DFT (r2SCAN) predicts that W_Mg in rutile MgF2 (space group P42/mnm) has a distance from the W atom to its nearest neighbour, F (charge +4) of 1.87 Å, a displacement of the W atom from the lattice site (charge +4) of 0.53 Å, a distance from the W atom to its nearest neighbour, F (charge +3) of 1.86 Å, a displacement of the W atom from the lattice site (charge +3) of 0.00 Å, a distance from the W atom to its nearest neighbour, F (charge +2) of 1.96 Å and a displacement of the W atom from the lattice site (charge +2) of 0.01 Å.